- LaZr2Ir2 [I4/mmm], neutral La(Zr), 25-atom simulation cell: vdW-DF-C09 density of states within about 0.4 eV of the Fermi level 0.767 states/eV per atom
- PtNi3Al4 [I4/mmm], Sn(Al), 1-in-16 replacement: r2SCAN+SOC (remark: doubtful: it includes the strain energy of another functional's geometry) substitution energy 1.92 eV
- Mg2Ga4SnGeN8 [Amm2]: PBEsol+D3 calculated band gap 0.77 eV
- (010)-oriented ordered Sb2Se1.5Te1.5 surface [Immm], 6.0 Å thick layer: DFT-LDA calculated band gap 0.00 eV; vs observed: bulk Sb2Se1.5Te1.5 (alloy): optical gap 0.09 eV (optical properties)
- Cr5Mn [C2/m]: PET-OMat-S (machine-learned potential) lowest optical phonon at the zone centre (negative if imaginary) 149.8 cm⁻¹
- SrLaO4 [C2/m]: GGA-PBEsol energy of formation -2.39 eV/atom
- (100)-oriented Mg2Rh3In surface [Cmmm], 11.0 Å thick layer: HSE work function 4.34 eV
- (010)-oriented Fe2Zr3Si4 surface [C2/m], 3.9 Å thick layer: DFT-LDA (remark: doubtful) work function 3.65 eV
- (100)-oriented TaCo2Ni surface [I-4m2], 3.6 Å thick layer: PBEsol+SOC net moment 0.26 μB/atom
- Li2BF5 [I41/amd], neutral v(B), 32-atom simulation cell: GGA-PBEsol (remark: doubtful: the cell, or its vacuum, may be too small for this result) net spin moment of the cell 1.001 μB, largest spin moment on one atom 0.215 μB
- InP (indium phosphide), Bi(In), 1-in-16 replacement: B1WC calculated widest gap near the Fermi level 0.979 eV, calculated gap between filled and empty levels 0.979 eV; vs observed: undoped InP (zincblende, F-43m): band gap 1.42 eV (0 K)
- (010)-oriented BeZnS2 surface [Cm], 7.2 Å thick layer: PET-OMat-S (machine-learned potential) surface energy 0.44 J/m2
- Fe5Si [P-3m1], Sn(Si), 1-in-6 replacement: GGA-PBEsol (remark: doubtful: the average over energy may be far from the value at the Fermi level itself, and can even change the other way) density of states within about 0.4 eV of the Fermi level 0.873 states/eV per atom, spin polarisation near the Fermi level -1.11 %
- MgHgZn2S4 [Cm]: GGA-PBEsol mean electron mass 0.15 m_e
- VTe5 [Cmcm]: r2SCAN+D3(BJ) density of states within about 0.4 eV of the Fermi level 0.257 states/eV per atom, largest spin moment on one atom 1.605 μB
- CaLa2ZrO6 [R3], Hf(La) (site 2 of 2), 1-in-6 replacement: TASK net spin moment of the cell 1 μB, largest spin moment on one atom 0.395 μB
- (010)-oriented Y4RhNi surface [C2/c], 13.1 Å thick layer: PET-MAD-S 1.6 (machine-learned potential) surface energy 0.90 J/m2
- ordered Hf2Sn0.5Ge0.5 [P4/mcc], neutral v(Hf), 24-atom simulation cell: DFT-LDA density of states within about 0.4 eV of the Fermi level 0.725 states/eV per atom
- (001)-oriented CaMg4Pd2 surface [P42/mnm], 8.8 Å thick layer: r²SCAN mean distance to the nearest neighbour 2.700 Å, distance between the film's outermost nuclei 6.636 Å, shortest distance between two atoms 2.607 Å
- PbS2 (lead(IV) sulfide) [Pa-3], (001) slab, 10.3 Å thick layer: HSE surface energy 0.17 J/m2
- W3Mo3Pt2 [P4mm], Ga substituting for Pt (next to 4 Mo and 8 W), 1 in 8: rMS-RPBEl (remark: doubtful: it includes the strain energy of another functional's geometry) substitution energy 0.57 eV
- As2OS2 [P1], atomically thin sheet, N = 2 layers: rVV10 electron affinity 4.22 eV
- Na2ScSbSe2S2 [P2/m]: r²SCAN elastic Debye temperature 325.1 K
- MgSc2Pd4Sn [R-3m], (11-20) surface, 6.8 Å film: r²SCAN work function 4.09 eV